We ran ωB97X-D3(BJ) on the TS of the protolysis SiF4(g) + CH3CH(CH3)OH(g) → SiF3OCH(CH3)2(g) + HF(g) (singlet-state reaction) and found that its r_H–F (forming bond) is 1.18 Å and its BO_Mayer(H–F) of the forming bond is 0.45.
We ran ωB97X-D3(BJ) on the transition state of the gas-phase protolysis IrF6 + CH3SH → Ir(CH3S)F5 + HF (doublet path) and found that its r_H–F (forming bond) is 1.22 Å and its BO_Mayer(H–F) of the forming bond is 0.34.
When the TS of the protolysis IrF5I(g) + HI(g) → IrF4I2(g) + HF(g) (quartet path, step 2 of 2) is calculated with ωB97X-D3(BJ), the d(H–F) for the bond formed by the reaction is 0.95 Å and the Mayer bond order of the H–F bond formed in the reaction is 0.89.
When the gas-phase adduct of AlF3 with CH3CH2OH preceding protonolysis to Al(CH3CH2O)F2 and HF (singlet state) is calculated with ωB97X-D3(BJ), the d(H–F) for the bond formed by the reaction is 2.56 Å and the Mayer bond order of the H–F bond formed in the reaction is 0.00.